Calculated properties

## adsorbate-free Al(111) surface, ordered monolayer of the carboxylic acid C9H18O2 (R-COOH → RCOO* + ½ H2, R = octyl)
BEEF-vdW on rev-vdW-DF2 geometries results
remark: this kind of calculation missed its lab check
surface coverage that minimizes the energy per molecule (out of 3.63, 4.15 and 4.84): 4.15 molecules/nm²

## pristine (10-10) surface of wurtzite ZnO, ordered monolayer of the carboxylic acid C9H18O2 (R-COOH → RCOO* + H*, R = octyl, H* on a surface anion)
optB88-vdW on rev-vdW-DF2 geometries results
remark: this kind of calculation missed its lab check
surface coverage that minimizes the energy per molecule (out of 2.98, 3.98 and 4.47): 2.98 molecules/nm²

## Si(110) surface whose outermost atoms are each bonded to one terminal H, ordered monolayer of the alkene C12H7F17 (Si-H* + R-CH=CH2 → Si-CH2CH2R*, R = 1H,1H,2H,2H-perfluorodecyl)
rev-vdW-DF2 results
remark: this kind of calculation missed its lab check
more stable of the coverages 2.39 and 3.19 by energy per molecule: 3.19 molecules/nm²

## adsorbate-free Co(0001) surface, ordered monolayer of the phosphonic acid C12H24F3O3P (R-PO(OH)2 → RPO3H* + ½ H2, R = 12,12,12-trifluorododecyl)
rev-vdW-DF2 results
remark: this kind of calculation missed its lab check
surface coverage that minimizes the energy per molecule (out of 3.17, 3.81 and 4.76): 4.76 molecules/nm²